Formula & Space group & Functional & Formation energy [eV/atom] \\
\hline
CoMn$_{5}$Ti$_{6}$ & Immm, orthorhombic & r²SCAN & -0.17 \\
F$_{2}$N$_{2}$Sn & Cm, monoclinic & r²SCAN+rVV10 & -1.34 \\
MnPdSb$_{2}$Ti$_{2}$ & R3m, rhombohedral & r²SCAN & -0.53 \\
Fe$_{8}$Hf$_{3}$Sc & R3m, rhombohedral & r²SCAN & -0.24 \\
GeRhV$_{2}$ & P2$_{1}$/m, monoclinic & r²SCAN & -0.44 \\
Co$_{3}$Ga$_{2}$Y & Cmmm, orthorhombic & r²SCAN & -0.29 \\
CaF$_{4}$Nd$_{2}$S$_{2}$ & I4/mmm, tetragonal & r²SCAN & -3.66 \\
MnSi$_{2}$Ti & Immm, orthorhombic & r²SCAN & -0.57 \\
Br$_{2}$FFeTl & P4/mmm, tetragonal & r²SCAN+U & -1.40 \\
Al$_{3}$BaMg$_{6}$ & P2$_{1}$/c, monoclinic & r²SCAN & -0.05 \\
Ba$_{3}$I$_{2}$S$_{4}$ & C2/c, monoclinic & r²SCAN+rVV10 & -1.85 \\
Sr3Zn3Ge2 & Cmcm & r²SCAN & -0.48 \\
thallium(I) formate & Pnna, orthorhombic & r²SCAN & -0.94 \\
AlFeO$_{5}$Ti & Cmc2$_{1}$, orthorhombic & r²SCAN+U & -2.79 \\
tin(II) hydroxide chloride & C2/m, monoclinic & r²SCAN+rVV10 & -1.22 \\
Li4BaB2N4 & P-1 & r²SCAN & -1.05 \\